First-principles data

formula & space group & theory & incompressibility [GPa] \\
\hline
orthorhombic RuIn2 & #70 & r²SCAN & 129 \\
monoclinic HfNb6Mo2 & #12 & r²SCAN & 179 \\
tetragonal YNi2P2 & #139 & r²SCAN & 156 \\
stibioclaudetite (SbAsO3) & P21/c & r²SCAN+D4 & 22 \\
Ba3Ag4Cd4 & Immm & r²SCAN & 37 \\
MgPd6In & I4mm & r²SCAN & 152 \\
triclinic Tc3Fe9Co & #1 & r²SCAN & 202 \\
dolerophanite (Cu2O(SO4)) & - & r²SCAN+U & 82 \\
double perovskite Sr2AlTaO6 & #225 & r²SCAN & 188 \\
monoclinic RuIn15Sb8P8 & #5 & r²SCAN+rVV10 & 58 \\
orthorhombic Ti2Pd2Pt & #63 & r²SCAN+rVV10 & 194 \\
orthorhombic Bi3GaS6 & #36 & r²SCAN+rVV10 & 61 \\
monoclinic Zr2CoSi2 & #12 & r²SCAN+rVV10 & 163 \\
Fe3Co4Si & I4/mmm & r²SCAN & 209 \\
trigonal Li5Ga4 & #164 & r²SCAN & 46 \\
tetragonal Ca2VPt7P3 & #119 & r²SCAN & 165 \\
monoclinic AsSe2 & #5 & r²SCAN+rVV10 & 18 \\
Zn4Fe4Rh3TiO16 & P-1 & r²SCAN+U & 188 \\
Ti4CN3 & Pm-3m & r²SCAN & 290 \\
monoclinic Ga3SiCN3 & #6 & r²SCAN+rVV10 & 208 \\
tetragonal RuZn15Sn16Sb32 & #81 & PBEsol & 47 \\
Fe3Ni6Ga & P21/m & r²SCAN & 194 \\
cubic Sc3SnO & #221 & r²SCAN+rVV10 & 111 \\
triclinic MgPd8H6 & #2 & r²SCAN & 138 \\